compound & system & functional & remark & result \\
\hline
amorphous HfO2 with 6.7 OH per nm² & reaction O-H* + HfCl4 → O-HfCl3* + HCl at a full inhibitor layer of trimethoxy(propyl)silane (bound by Si(nPr)(OMe)3 + H* → SiC5H13O2* + CH4O; 2.5 per nm²), less one molecule per cell,, 1.19 nm² cell & r²SCAN+rVV10 & not checked against measurements; one patch of a glass that a learned potential made & E$_{TS}$ relative to the separated reactants -1.03 eV; barrier height measured from the adsorbed state 0.68 eV; ΔE$_{TS}$ = E$_{TS}$(with inhibitor) − E$_{TS}$(without inhibitor), best site on each surface 0.61 eV; final-state energy with products adsorbed, relative to reactants at infinite separation -1.42 eV; reaction energy including product desorption, relative to the separated reactants -0.98 eV \\
hydroxylated m-ZrO$_2$($\bar{1}$11) with 4.5 bridging OH/nm² & reaction O-[C3H9Si]* + Zr(NMe2)4 → O-Zr(NMe2)3* + [C3H9Si]NMe2 (Zr(NMe2)4 = tetrakis(dimethylamido)zirconium) at a full inhibitor layer of (dimethylamino)trimethylsilane (bound by SiMe3(NMe2) + H* → SiC3H9* + C2H7N; 3.0 per nm²), less one molecule per cell,, 1.33 nm² cell & rev-vdW-DF2//r²SCAN+rVV10 & not checked against measurements; the top may be a constrained point on the way into the layer & E$_{TS}$ relative to the separated reactants 0.63 eV \\
clean ruthenium (0001) surface & reaction [C4H6O]H* + RuO4 → [C4H6O]ORuO2(OH)* at a full inhibitor layer of butanal (bound by butanal → C4H7O* + ½ H2; 3.8 per nm²), 1.57 nm² cell & optB88-vdW//r²SCAN+rVV10 & not checked against measurements; its electronic state is in doubt & E$_{TS}$ relative to the separated reactants -0.54 eV \\
amorphous SiO2 with 4.1 OH per nm² & reaction O-[C4H12NSi]* + HfCp2Me2 → O-Hf(C5H5)2Me* + [C4H12NSi]Me (HfCp2Me2 = bis(cyclopentadienyl)dimethylhafnium) at a full inhibitor layer of bis(dimethylamino)dimethylsilane (bound by SiMe2(NMe2)2 + H* → SiC4H12N* + C2H7N; 2.1 per nm²), 1.45 nm² cell & optB88-vdW//r²SCAN+rVV10 & not checked against measurements; a higher saddle may lie on the way; from a constrained structure, not a true saddle; one patch of a glass that a learned potential made; the slab has a lower form & E$_{TS}$ relative to the separated reactants 1.75 eV; barrier height measured from the adsorbed state 2.89 eV \\
FSG dielectric (SiOF) with [F] = 7 at.% (Si$_{36}$F$_8$O$_{68}$) & reaction Si-F + HCl → Si-Cl + HF of one molecule with one Si-F bond, mean over 3 typical bonds & rev-vdW-DF2 on r²SCAN+rVV10 geometries & barely checked against measurements; the glass is a bond-switching model; probably about 0.2 eV too low, to judge by coupled cluster on molecules & energy of the transition state with respect to the separated reactants (free molecule and glass) 1.51 eV; activation energy E$_a$ from the lowest-energy pre-reaction state at the bond 1.83 eV \\
amorphous Al$_2$O$_3$ with 7.2×10¹⁴ OH/cm² & reaction O-H* + GaCl3 → O-GaCl2* + HCl at a full inhibitor layer of (dimethylamino)trimethylsilane (bound by SiMe3(NMe2) + H* → SiC3H9* + C2H7N; 2.7 per nm²), 1.11 nm² cell & optB88-vdW//r²SCAN+rVV10 & not checked against measurements; one patch of a glass that a learned potential made; the slab has a lower form & E$_{TS}$ relative to the separated reactants -0.07 eV; barrier height measured from the adsorbed state 1.20 eV; ΔE$_{TS}$ = E$_{TS}$(with inhibitor) − E$_{TS}$(without inhibitor), best site on each surface 0.72 eV; final-state energy with products adsorbed, relative to reactants at infinite separation -0.54 eV; reaction energy including product desorption, relative to the separated reactants -0.16 eV \\
clean platinum (111) surface & reaction Ru(dmbd)(CO)3 → Ru(dmbd)(CO)2* + CO* (Ru(dmbd)(CO)3 = tricarbonyl(2,3-dimethylbutadiene)ruthenium), 1.07 nm² cell & r²SCAN+rVV10 & this method missed its lab check on barriers; its electronic state is in doubt & E$_{TS}$ relative to the separated reactants -3.02 eV \\
amorphous ZrSiO4 & reaction Zr-O + H2O → Zr-OH + H-O of one molecule with one Zr-O bond, lowest found in a search over such bonds & r²SCAN+rVV10 & barely checked against measurements; a learned potential made the glass; probably about 0.2 eV too low, to judge by coupled cluster on molecules; the search is unsure in glasses with a metal; the attacked bond doesn't fully break & energy of the transition state with respect to the separated reactants (free molecule and glass) -1.01 eV \\